Computed values

* BaNSbSr$_2$ (P6$_3$/mmc): DFT (r2SCAN) density 5.03 g/cm³, energy above competing phases 5 meV/atom, cohesive energy 3.70 eV/atom
* CeN$_2$OTh (P3m1): DFT (r2SCAN) density 8.95 g/cm³, energy above competing phases 43 meV/atom, cohesive energy 6.85 eV/atom
* WMo2Tc (Fm-3m): DFT (r2SCAN) density 12.77 g/cm³, energy above competing phases 67 meV/atom, cohesive energy 6.31 eV/atom, states at Fermi level 0.98 per eV per atom
* Ge$_2$O$_6$Sn (P4$_2$/mnm): DFT (r2SCAN) density 6.51 g/cm³, energy above competing phases 36 meV/atom, cohesive energy 4.92 eV/atom
* FeOCl-type BrNTi: rev-vdW-DF2 density 4.28 g/cm³, energy above competing phases -18 meV/atom
* PtTe6 (R-3): r2SCAN+rVV10 density 8.10 g/cm³, energy above competing phases 58 meV/atom, cohesive energy 3.15 eV/atom, states at Fermi level 0.47 per eV per atom
* Al$_6$Ba$_3$Ge$_2$O$_{16}$ (P1): DFT (r2SCAN) density 3.88 g/cm³, energy above competing phases 48 meV/atom, cohesive energy 5.96 eV/atom
* wurtzite MnN: DFT (r2SCAN) density 5.20 g/cm³, energy above competing phases 183 meV/atom, cohesive energy 4.41 eV/atom, states at Fermi level 0.42 per eV per atom
* Y2AgInTe4 (R3m): r2SCAN+rVV10 density 5.84 g/cm³, energy above competing phases 69 meV/atom, cohesive energy 4.16 eV/atom
* samarium copper oxide SmCuO$_3$ (R$\bar{3}$c): r2SCAN+U density 7.93 g/cm³, energy above competing phases 64 meV/atom
* cadmium indium oxide CdIn$_5$O$_8$ (F$\bar{4}$3m): r2SCAN+rVV10 density 6.95 g/cm³, energy above competing phases 56 meV/atom, cohesive energy 4.41 eV/atom, states at Fermi level 0.08 per eV per atom
* chalcopyrite-type P$_2$SiZn: DFT (r2SCAN) density 3.41 g/cm³, energy above competing phases -156 meV/atom, cohesive energy 3.63 eV/atom [experiment: density = 3.39 g/cm³ (X-ray)]